Calculated properties

Compound; Symmetry; System; Functional; eQV_zz/h at the ¹⁷O nucleus [MHz]; Voronoi spin population of the atom [electrons]
α-Al2O3; R-3c, no. 167; Nb atom occupying an Al lattice site, charge 0, spin 1, about C3 symmetry, nucleus: O with 3 Al at 1.84 to 2.01 Å and 1 Nb at 2.12 Å, 2.12 Å from the atom with the most spin, mean of 3 alike; r2SCAN on HSE06 geometries; 2.52; 0.046